orthorhombic B4V3 in Immm, orthorhombic
functional: r2SCAN
unscreened plasma energy of the conduction electrons: 4.96 eV
smallest principal value of unscreened ħω_p: 4.72 eV
lowest bulk plasmon energy: 10.50 eV
solar absorptance of an opaque sample: 43 %
visible transmittance T_vis at a film thickness of 10 nm: 21 %
width of the hyperbolic frequency range: 0.00 eV